Computed values

a-InGaZnO₄ model prepared by cooling at 270 K/ps, In atom (bonded to 4 O; to 5 O without the defect; 1.77 Å from the defect) at an O vacancy holding one H (charge -1; as H on metal; the missing O was bonded to 1 In and 3 Zn; nearest metals In at 1.6 Å, In at 1.8 Å, Zn at 2.0 Å, Zn at 3.6 Å and In at 3.9 Å) by LAK on r2SCAN geometries (remark: such values missed their lab check, which had only other elements; a learned potential made the glass; metals trap two of the electrons, and in HSE06 such forms are almost never as stable as charge +1; includes a lasting rearrangement of the glass) -> quadrupole coupling C_Q of ¹¹⁵In -208 MHz